| Crystal | Space group | Functional | Result |
|---|---|---|---|
| ThNH | #216 | r²SCANh | magnetic moment 0.00 μB/atom |
| Mn2FeMoO6 | P1 | r²SCAN+U | formation energy -1.89 eV/atom |
| ThFeI5Br | #9 | r²SCAN+U | volume 42.6 Å³/atom |
| CdP8Te | #3 | r²SCAN+rVV10 | formation energy -0.08 eV/atom |